An F atom (bonded to Zr of the surface) of reacted ClF3 (split into ClF (on O and Zr) and 2 × F (on Zr)) on bare monoclinic ZrO2(-111) (coverage 0.75 per nm²) was studied in HSE06 ΔSCF on r²SCAN+rVV10 geometries (remark: not checked against measurements; other products may be lower), where its F 1s XPS chemical shift from gas-phase ClF₃ (reference averaged over its chemically distinct F atoms bonded to Cl) equals -4.45 eV.
Within PBEsol ΔSCF on r²SCAN+rVV10 geometries, an F atom (bonded to C, and to Al of the surface) of intact adsorbed hexafluorobutadiene on bare α-Al2O3(0001) (coverage 0.73 per nm²) (remark: not checked against measurements) is found to have a ΔBE(F 1s) vs. F bonded to C at 1.35 Å in C₄F₆(g) of -0.42 eV.
A Sn substitutional on Hf adjacent to a F substitutional on O in baddeleyite-type HfO₂ (charge -1, on the O site with 3 Hf at 2.04 to 2.14 Å, atom: F with 2 Hf at 2.05 to 2.19 Å, 1 Sn at 2.38 Å and 2 O at 2.41 to 2.64 Å, part of the defect) was studied in PBEsol ΔSCF on r²SCAN geometries (remark: such values missed their lab check, which had only other elements), where its F 1s BE shift referenced to the fluorine-on-oxygen defect with charge +1 equals -1.06 eV.
An F atom (in FN; bonded to N) of reacted NF3 (split into FN (on Si) and 2 × F (on Si)) on dimerized Si(100) (2×1) with a monolayer of H, one on each dimer atom (adsorption density 0.85 nm⁻²) was studied in HSE06 ΔSCF on r²SCAN+rVV10 geometries (remark: not checked against measurements; other products may be lower; less sure, as electrons probably drifted into a level that the hole pulls down), where its F 1s core-level shift with respect to N-bound F in gaseous NF₃ equals -5.02 eV.
A F interstitial adjacent to a Ge substitutional on Si in alpha-quartz SiO₂ (charge -1, atom: F with 1 Ge at 1.84 Å, part of the defect) was studied in r²SCAN ΔSCF (remark: such values missed their lab check, which had only other elements), where its F 1s BE shift referenced to the fluorine-on-oxygen defect with charge +1 equals -7.49 eV, its initial-state F 1s binding-energy shift with respect to the F_O defect with charge +1 equals -6.95 eV and its core-hole screening contribution to the F 1s binding-energy shift with respect to substitutional F_O with charge +1 equals -0.54 eV.